compound & space group & case & theory & remark & result & observed \\
\hline
Na2TaNbO6 & Fm-3m & - & WC & - & E_form -2.6 eV/atom & - \\
Sb2Ge3O9 & - & sheet, +1% uniaxial strain in its plane, at right angles to a shortest lattice vector & LAK & doubtful & effective mass of electrons 6.74 m_0 & - \\
TlCu3O2 & R-3m & - & PBEsol & doubtful & E_form -0.4 eV/atom & - \\
NiHfGe2Si2 & C2 & - & PET-OMat-S (machine-learned potential) & - & V/N 16 Å³ per atom & - \\
Ga2Al3Sb5 & C2 & - & r2SCAN & - & theoretical Eg (direct) 1.355 eV & - \\
HfWTi2O8 & Pm & - & r2SCAN & - & a-axis length 4.721 angstrom; lattice parameter b 3.016 angstrom; cell parameter along the c axis 9.440 angstrom; calculated density 7.241 g/cm³; average nearest-neighbour interatomic distance 1.967 angstrom; cell angle beta (conventional cell) 90.66 ° & - \\
monoclinic MnSb2S4 & - & - & r2SCAN & - & maximum local spin moment 4.391 μB & - \\
CoAg5O4 & Pmn21 & - & r2SCAN & - & maximum local spin moment 2.850 μB & - \\
Ti & Fm-3m & - & revTPSS & - & bulk modulus B0 117 GPa & Ti (hcp, P63/mmc): bulk modulus 108 GPa \\
NbHf2TaSi4 & Pmmm & - & r2SCAN & - & density of electronic states g(E) within roughly 0.2 eV on either side of the Fermi level 0.411 states/eV per atom & - \\
Cu3Co & R-3m & - & EAM (force field) & - & G_Hill 53.80 GPa; Hill Young's modulus EH 142.4 GPa; c11 234.0 GPa; c12 99.93 GPa; c13 75.81 GPa; c33 239.1 GPa & - \\
ZrTiO4 & Cm & -1.6% uniaxial strain along [010] & PET-OMAD-S (machine-learned potential) & - & V/N 13 Å³ per atom & - \\